Ba2Sc2O5 (Ima2), neutral Sc vacancy (4-fold site), 36-atom cell, from the pure elements; MACE-MPA-0+D3(BJ) (machine-learned potential); defect formation enthalpy ΔHf 10.36 eV
Fe7Ni (I4/mmm), neutral Ni vacancy, 32-atom cell, Fe-rich; MACE-MPA-0 (machine-learned potential); defect formation enthalpy ΔHf 2.21 eV
In2S5 (Cc), neutral S vacancy (site 3 of 5), 28-atom cell, In-rich; PBEsol+D3(BJ) (remark: doubtful: it includes the strain energy of another functional's geometry); defect formation enthalpy ΔHf 0.32 eV
Be1 S2 Se2 Zn3 (Cmm2, orthorhombic), neutral V(Se) center, 32-atom supercell, elemental reference states; DFT (LDA) (remark: doubtful: it includes the strain energy of another functional's geometry); defect formation enthalpy ΔHf 3.82 eV
LaScAl2 (Fm-3m), neutral Sc-on-La antisite, 64-atom cell, from the pure elements; DFT-HSE06 (remark: doubtful: it includes the strain energy of another functional's geometry); defect formation enthalpy ΔHf 0.15 eV
Pt4S3Te5 (P3m1), neutral S vacancy (site 2 of 3), 36-atom cell, from the pure elements; optB88-vdW (remark: doubtful: it includes the strain energy of another functional's geometry); defect formation enthalpy ΔHf 1.86 eV
Cs2Zn3S4 (Ibam), neutral Zn vacancy (site 1 of 2), 36-atom cell, from the pure elements; DFT-r2SCAN; defect formation enthalpy ΔHf 4.41 eV
Cu2 Pd5 Sb1 (C2/m, monoclinic), neutral V(Sb) center, 32-atom supercell, elemental reference states; DFT-PBEsol; defect formation enthalpy ΔHf 3.10 eV
Ba1 Ge2 La1 Ru2 (P4mm, tetragonal), neutral V(Ge) center (site 2 of 2), 24-atom supercell, elemental reference states; DFT (LDA) (remark: doubtful: it includes the strain energy of another functional's geometry); defect formation enthalpy ΔHf 3.65 eV
Al2 Ca1 La1 Si2 (P-3m1, trigonal), neutral Ca(i) center, 24-atom supercell, elemental reference states; DFT-PBEsol; defect formation enthalpy ΔHf 2.08 eV
Sc2AsSe (P4/mmm), neutral Se-on-Sc antisite (next to 4 As and 2 Se), 32-atom cell, from the pure elements; r2SCAN+SOC; defect formation enthalpy ΔHf 5.78 eV
TiNb2WAl12 (Cmm2), neutral H interstitial, 48-atom cell, from the pure elements; MACE-MPA-0 (machine-learned potential); defect formation enthalpy ΔHf 0.32 eV
Cu1 Mg3 Sc4 (P4/mmm, tetragonal), neutral Mg(Sc) center (13-fold site), 32-atom supercell, elemental reference states; DFT-PBEsol; defect formation enthalpy ΔHf 0.16 eV
Mg1 N1 Y3 (Pm-3m, cubic), neutral V(Y) center, 40-atom supercell, elemental reference states; DFT-HSE06 (remark: doubtful: it includes the strain energy of another functional's geometry); defect formation enthalpy ΔHf 2.45 eV
Cd1 Hg2 S6 Zn3 (P3m1, trigonal), neutral Cd(i) center, 48-atom supercell, elemental reference states; DFT (LDA) (remark: doubtful: it includes the strain energy of another functional's geometry); defect formation enthalpy ΔHf 0.65 eV
In3 Te3 Y10 (P-62m, hexagonal), neutral In(Te) center, 32-atom supercell, elemental reference states; r2SCAN+D3(BJ)-ATM; defect formation enthalpy ΔHf 1.47 eV
NiSiP2 (P-4m2), neutral Ni vacancy, 32-atom cell, from the pure elements; DFT-HSE06 (remark: doubtful: it includes the strain energy of another functional's geometry); defect formation enthalpy ΔHf 2.24 eV
Hf3 Se9 Te1 Ti2 (P3m1, trigonal), neutral V(Se) center (site 1 of 9), 45-atom supercell, elemental reference states; PET-OMat-S (machine-learned potential) (remark: doubtful: it includes the strain energy of another functional's geometry); defect formation enthalpy ΔHf 2.99 eV
CeCoSi (P4/nmm), neutral Ce-on-Co antisite, 24-atom cell, from the pure elements; DFT-PBEsol; defect formation enthalpy ΔHf 2.99 eV
RhNi3Ge4 (Pm), neutral Ni vacancy (site 1 of 3), 32-atom cell, from the pure elements; DFT-PBEsol; defect formation enthalpy ΔHf 1.47 eV
Al1 In5 P1 Sb5 (P1, triclinic), neutral V(In) center (site 5 of 5), 36-atom supercell, elemental reference states; DFT (LDA) (remark: doubtful: it includes the strain energy of another functional's geometry); defect formation enthalpy ΔHf 2.42 eV
Mg11 Ni1 Sr1 (P-1, triclinic), neutral V(Mg) center (next to 10 Mg), 26-atom supercell, elemental reference states; DFT-HSE06 (remark: doubtful: it includes the strain energy of another functional's geometry); defect formation enthalpy ΔHf 0.67 eV
ordered AlP0.2Sb0.8 (I-4, tetragonal), neutral Sb(Al) center (next to 4 Sb), 40-atom supercell, elemental reference states; r2SCAN+D3(BJ)-ATM; defect formation enthalpy ΔHf 2.15 eV
In7GaSe4S4 (P1), neutral In vacancy (site 2 of 7), 32-atom cell, from the pure elements; HSE06+D3(BJ) (remark: doubtful: it includes the strain energy of another functional's geometry); defect formation enthalpy ΔHf 3.23 eV